{"compound": "ScTi3", "space_group": "Pmmn", "system": "(001) surface, 15.7 Å film", "method": "GGA-PBEsol", "surface energy σ [J m⁻²]": 1.72}
{"compound": "MgRuO₄ (001) surface", "space_group": "P2₁/c", "system": "10.0 Å slab", "method": "SevenNet-l3i5 (machine-learned potential)", "surface energy σ [J m⁻²]": 0.79}
{"compound": "CdAlSbSe", "space_group": "R3m", "system": "(11-20) surface, 10.8 Å film", "method": "r²SCAN", "surface energy σ [J m⁻²]": 0.48}
{"compound": "B2 CaPd (110) surface", "system": "9.8 Å slab", "method": "HISS", "remark": "doubtful: it includes the strain energy of another functional's geometry", "surface energy σ [J m⁻²]": 0.69}
{"compound": "HfTi2C3", "space_group": "I4/mmm", "system": "(100) surface, 9.4 Å film", "method": "r²SCAN+SOC", "remark": "doubtful: it includes the strain energy of another functional's geometry", "surface energy σ [J m⁻²]": 3.65}
{"compound": "Sc3Cu2Al", "space_group": "P4/mmm", "system": "(101) surface, 9.2 Å film", "method": "r²SCAN", "surface energy σ [J m⁻²]": 1.74}
{"compound": "Cd4SnS3Te2", "space_group": "R3m", "system": "(11-20) surface, 4.1 Å film", "method": "r²SCAN", "remark": "doubtful: the cells may differ in a second way, such as a distortion that only some of them made, so their differences needn't come from the stated change", "surface energy σ [J m⁻²]": 0.14}
{"compound": "NiAg₂Al₄ (100) surface", "space_group": "I4mm", "system": "7.1 Å slab", "method": "HSEsol", "remark": "doubtful: it includes the strain energy of another functional's geometry", "surface energy σ [J m⁻²]": 1.25}